Calculated properties

formula & space group & method & remark & result & experiment \\
\hline
rutile HfO2 & P42/mnm & DFT-PBE & - & elastic tensor component C$_{44}$ 100.8 GPa & - \\
Al$_2$AsSb & P3m1, No. 156 & PET-OMat-S+D3(BJ) (machine-learned potential) & - & elastic tensor component C$_{44}$ 25.88 GPa & - \\
Ga$_4$Sb$_2$AsP & P$\bar{4}$2m, No. 111 & DFT-PBE & doubtful & elastic tensor component C$_{44}$ 40.81 GPa; Poisson's ratio (Hill) 0.280; hardness (Vickers, empirical estimate) 4.181 GPa; aggregate compressional wave velocity V$_P$ 4.254 km/s; S-wave velocity of the polycrystalline material 2.351 km/s; elastic Debye temperature θ$_D$ 263.1 K & - \\
InTe & R3m & PET-OMat-S+D3(BJ) (machine-learned potential) & - & elastic tensor component C$_{44}$ 10.71 GPa; Poisson's ratio (Hill) 0.274 & - \\
NaNbSe$_2$ & P6$_3$/mmc, No. 194 & PET-OMat-S (machine-learned potential) & - & elastic tensor component C$_{44}$ 34.28 GPa & - \\
face-centered cubic gold & - & DFT-PBE & - & elastic tensor component C$_{44}$ 28.67 GPa; Poisson's ratio (Hill) 0.432; aggregate compressional wave velocity V$_P$ 3.040 km/s; S-wave velocity of the polycrystalline material 1.050 km/s; elastic Debye temperature θ$_D$ 135.3 K & C44 = 42 GPa (fcc), Poisson's ratio = 0.422 (polycrystal, 291 K, worked), longitudinal speed of sound = 3.24 km/s (approximate), transverse speed of sound = 1.2 km/s (approximate), Debye temperature = 165 K (fcc, 0 K, calorimetric) \\
CrMo$_2$N$_3$ & P$\bar{3}$m1, No. 164 & MACE-MPA-0 (machine-learned potential) & - & elastic tensor component C$_{44}$ 191.3 GPa; Poisson's ratio (Hill) 0.299; aggregate compressional wave velocity V$_P$ 8.952 km/s; S-wave velocity of the polycrystalline material 4.796 km/s; elastic Debye temperature θ$_D$ 752.7 K & - \\
La$_3$Sn & Pm$\bar{3}$m, No. 221 & DFT-r2SCAN & - & elastic tensor component C$_{44}$ 28.66 GPa; Poisson's ratio (Hill) 0.272; aggregate compressional wave velocity V$_P$ 3.303 km/s; S-wave velocity of the polycrystalline material 1.848 km/s; elastic Debye temperature θ$_D$ 192.8 K & - \\
MoCd$_3$ & Pm$\bar{3}$m, No. 221 & DFT-PBE & - & elastic tensor component C$_{44}$ 64.72 GPa; Poisson's ratio (Hill) 0.306; aggregate compressional wave velocity V$_P$ 4.194 km/s; S-wave velocity of the polycrystalline material 2.218 km/s; elastic Debye temperature θ$_D$ 275.7 K & - \\
trigonal LN & - & SevenNet-0+D3(BJ) (machine-learned potential) & - & elastic tensor component C$_{44}$ 45.98 GPa; Poisson's ratio (Hill) 0.291; aggregate compressional wave velocity V$_P$ 6.125 km/s; S-wave velocity of the polycrystalline material 3.325 km/s; elastic Debye temperature θ$_D$ 500.3 K & C44 = 60 GPa (trigonal, 298 K), Poisson's ratio = 0.261 (trigonal, single crystal, 298 K, Hill average of single-crystal constants, adiabatic, ultrasonic pulse), longitudinal speed of sound = 6570 m/s, or 6.57 km/s, transverse speed of sound = 3.57 km/s, Debye temperature = 583 K (4 to 10 K, calorimetric, niobium-rich crystal, heat capacity) \\
WC-type molybdenum mononitride & P$\bar{6}$m2, No. 187 & PET-OMAD-S (machine-learned potential) & - & elastic tensor component C$_{44}$ 99.91 GPa & - \\
Ir$_4$SiPd & P$\bar{6}$m2, No. 187 & PET-OMat-S (machine-learned potential) & - & elastic tensor component C$_{44}$ 53.15 GPa; Poisson's ratio (Hill) 0.439 & - \\
In$_2$Al$_3$P$_4$As & R3m, No. 160 & PET-MAD-S 1.6 (machine-learned potential) & - & elastic tensor component C$_{44}$ 32.85 GPa; Poisson's ratio (Hill) 0.275; hardness (Vickers, empirical estimate) 5.643 GPa; aggregate compressional wave velocity V$_P$ 5.723 km/s; S-wave velocity of the polycrystalline material 3.189 km/s; elastic Debye temperature θ$_D$ 371.6 K & - \\
Mn2CoO3 & P-3m1 & SevenNet-0 (machine-learned potential) & - & elastic tensor component C$_{44}$ 40.10 GPa; Poisson's ratio (Hill) 0.337; aggregate compressional wave velocity V$_P$ 5.824 km/s; S-wave velocity of the polycrystalline material 2.888 km/s; elastic Debye temperature θ$_D$ 432.2 K & - \\
Mo3Ni & Pm-3m & DFT-PBE & - & elastic tensor component C$_{44}$ 132.4 GPa; Poisson's ratio (Hill) 0.360; aggregate compressional wave velocity V$_P$ 5.877 km/s; S-wave velocity of the polycrystalline material 2.749 km/s; elastic Debye temperature θ$_D$ 376.9 K & - \\
MnRu$_3$ & P4/mmm, No. 123 & PET-OMat-S (machine-learned potential) & - & elastic tensor component C$_{44}$ 172.9 GPa; Poisson's ratio (Hill) 0.093; aggregate compressional wave velocity V$_P$ 5.197 km/s; S-wave velocity of the polycrystalline material 3.481 km/s; elastic Debye temperature θ$_D$ 478.6 K & - \\